Calculated properties

ZrTaO4 [P2_1/c], (001) surface plane, t_film = 7.9 Å
functional: DFT (r2SCAN)
work function: 3.33 eV

SrMg2PtIn [I4mm], (100) surface plane, t_film = 10.9 Å
functional: SOGGA
work function: 3.25 eV

AgAuPdSn [P3m1], (11-20) surface plane, t_film = 6.2 Å
functional: DFT (r2SCAN)
work function: 4.41 eV

AgCu2Al [P4mm], (110) surface plane, t_film = 4.3 Å
functional: r2SCAN+D3(BJ)+SOC
work function: 4.61 eV

layered LiMoO2 [R-3m], (10-10) surface plane, t_film = 8.0 Å
functional: DFT (PBEsol)
work function: 3.85 eV

Nb2AgF12 [P-1], sheet, 2 layers
functional: HSE06+D3(BJ)
work function: 9.03 eV

Ta5Mo [Cmmm], (010) surface plane, t_film = 6.9 Å
functional: DFT (PBEsol)
work function: 4.89 eV

Ti4NbN4 [I4/m], (100) surface plane, t_film = 6.7 Å
functional: HSE03
work function: 2.78 eV